r2SCAN+rVV10 gives Pm₂GeCl₂ (R-3m) (remark: 4f levels left out) a layer electron affinity of 4.30 eV, a layer thickness between outermost nuclei of 6.50 Å, a layer strain when freed of 0.0 %, a layer spacing in the crystal of 9.28 Å and a shortest contact between layers of 3.70 Å.
r2SCAN with HSE06 band edges predicts that N_O in Cu₂ScInO₄ (P-3m1) (Wyckoff position 2d (1/3, 2/3, 0.41)) (remark: further charges may be stable) has an emission width at 300 K (electron capture at charge 0) of 0.40 eV.
r2SCAN+rVV10 gives a random alloy of ZnTe0.889S0.111 (F-43m) a formation energy of -0.56 eV per atom.
r2SCAN predicts that Se at infinite dilution in YMg₂Cu₉ (P6₃/mmc) (remark: it replaces Cu) has a heat of solution at saturation of 2.00 eV and a change of volume of 6.4 Å³ per solute atom.